MgGeBr4 (space group P2/m) by r²SCAN+rVV10 -> E_f -1.1 eV atom⁻¹